Simulation summary

Within r2SCAN+rVV10, rhombohedral Ba1 Ga1 in No. 166 is found to have a Vzz(Ba) of -5.82 ×10²¹ V/m², an EFG asymmetry parameter η at the Ba site of 0.00, a Ba NQCC (absolute value) of 33.2 MHz, a highest-frequency Ba NQR line of 16.6 MHz, a Vzz(Ga) of 0.72 ×10²¹ V/m² and an EFG asymmetry parameter η at the Ga site of 0.00.

Within DFT (r2SCAN), monoclinic Ir2 Sb2 Sr1 in No. 11 is found to have an optical dielectric constant (real part, 633 nm) of -4.4 and an imaginary relative permittivity (2nk) at 633 nm of 14.

Within DFT (r2SCAN), monoclinic Ag2 Cu1 Zn4 in No. 12 is found to have a formation energy from the elements of 0.02 eV atom⁻¹.

WCoNi2 in I-4m2 was studied in DFT (r2SCAN), where its orbital-resolved DOS at EF for W 5d (eV⁻¹ per W atom) equals 0.60, its orbital-resolved DOS at EF for Co 3d (eV⁻¹ per Co atom) equals 0.65 and its orbital-resolved DOS at EF for Ni 3d (eV⁻¹ per Ni atom) equals 0.44.

tetragonal Ag1 Ir3 Sb4 Sr2 in No. 115 was studied in DFT (r2SCAN), where its formation energy from the elements equals -0.55 eV atom⁻¹.

monoclinic As1 C1 K2 O7 P1 in No. 11 was studied in DFT (r2SCAN), where its potassium 3p occupation number per atom equals 6.0, its DOS-weighted average of E − E_VBM over occupied K 3p states equals -11.61 eV, its carbon 2p occupation number per atom equals 1.4, its DOS-weighted average of E − E_VBM over occupied C 2p states equals -5.86 eV, its arsenic 4s occupation number per atom equals 1.6 and its DOS-weighted average of E − E_VBM over occupied As 4s states equals -7.75 eV.

Within DFT (r2SCAN), ScPt3Si2 in C2/m is found to have an ωp of 2.73 eV, an rms Fermi velocity ⟨v_F²⟩^(1/2) of 3.35 ×10⁵ m/s, a product of resistivity and mean free path of 24.0 ×10⁻¹⁶ Ω m², a plasma frequency along the direction where it is lowest of 1.90 eV, an ωp,max of 3.22 eV and a resistivity–mean free path product along the best axis of 17.9 ×10⁻¹⁶ Ω m².

Within r2SCAN+rVV10, triclinic C₁₆H₂₆FeSe₂Si₂ in No. 2 is found to have an energy above the hull (EAH) of 130 meV per atom, a cohesive energy of the solid of 4.44 eV atom⁻¹ and a density of 1.71 g/cm³.